{"formula": "In9Ga3Se9Te2S", "sg": "P31m", "xc": "PBE+D3(BJ)", "energy of mixing from In3GaSe3S and In3GaSe3Te in the P3m1 structure [meV/atom]": -4.360}